| Formula | Symmetry | Case | Functional | Remark | Result |
|---|---|---|---|---|---|
| PSSe3Y | P-1 | (010) facet, Se termination above Se and PSe, from the bulk band edges | DFT-HSE06 | - | electron affinity 4.40 eV |
| Cu2InAlTe4 | I-4 | (101) surface, ending in Cu over Te and Cu, from the bulk band edges | DFT-HSE06 | - | electron affinity 3.71 eV |
| Al3IrY10 | P6_3/mmc | neutral iridium vacancy, Ir-rich limit | DFT-r2SCAN | - | unrelaxed formation energy 3.37 eV |
| wurtzite gallium(III) nitride | - | lithium at an interstitial site adjacent to iron replacing gallium | DFT-r2SCAN | - | binding energy (positive if they attract) (Fe_Ga(0) + Li_i(+1) → Fe_Ga–Li_i(+1)) 0.06 eV; binding energy (positive if they attract) (Fe_Ga(-1) + Li_i(+1) → Fe_Ga–Li_i(0)) 0.82 eV |
| rhombohedral iron trifluoride | R-3c | (11-20) facet, 2 F termination above F | r²SCAN+U | - | outer atoms move out from slab middle (F) 0.37 Å |
| La2ScAlO6 | P21/c | N on O's site, site 4e at 0.33 0.23 0.04 | r²SCAN with HSE06 band edges | further charges may be stable | emission width at 300 K (electron capture at charge 0) 0.62 eV |
| CoGeMn | P3m1 | Zr as a dilute alloying solute | DFT-r2SCAN | it replaces Mn | heat of solution at saturation 1.01 eV; change of volume 8.1 Å³ per solute atom |
| AuRh2Sn4 | R-3m | (10-11) facet, Sn termination above Sn and Rh | DFT-r2SCAN | - | work function 4.43 eV |
| ordered GaAs0.875P0.125 | F-43m | arsenic vacancy, 4a site at x = 0, y = 0, z = 0, growth conditions giving the lowest defect formation energy | r²SCAN with HSE06 band edges | further charges may be stable | formation energy with Fermi level in mid gap 2.66 eV |
| SrCuAs | P63/mmc | Sr on Cu's site | r²SCAN with HSE06 band edges | - | transition level above valence band (+1/0) 0.51 eV; transition level below conduction band (+1/0) 0.03 eV |
| MgHf2O5 | Cmcm | Mg on Hf's site | r²SCAN with HSE06 band edges | further charges may be stable | zero phonon line (electron capture at charge -1) 4.58 eV; relaxation energy (electron capture at charge -1) 1.43 eV; mean phonon energy (electron capture at charge -1) 53 meV; lower bound on the Huang Rhys factor (electron capture at charge -1) 26.8; classical barrier to nonradiative capture (electron capture at charge -1) 1.74 eV; emission peak if radiative (electron capture at charge -1) 3.15 eV |
| O5S2Tb2Ti2 | I4/mmm | fluorine replacing sulfur | r²SCAN with HSE06 band edges | 4f levels left out | transition level below conduction band (+1/0) 0.01 eV |